Simulation summary

formula  case  functional  remark  calculated change in the band gap on doping (between the host-like band edges) [eV]
wurtzite CdS (P63mc) with In on 2.78% of the Cd sites (5.5×10²⁰ cm⁻³)  periodic array of neutral dopants, at the undoped r2SCAN+rVV10 lattice, no spin-orbit coupling  LAK on r2SCAN geometries  the same calculation in HSE06 missed its lab check  -0.065